DFT results

Ge6SnSe8 (space group #148), freestanding sheet, 1L | r²SCAN | hole effective mass (harmonic mean over directions): 0.536 mₑ